formula; symmetry; method; result
HfPt2Si2; I4/mmm, tetragonal; DFT (PBEsol); volume per atom 16 Å^3/atom
LaZr2Ga2; Fmmm, orthorhombic; HSE06 hybrid DFT; DOS within ~0.4 eV of E_F 0.898 states/eV per atom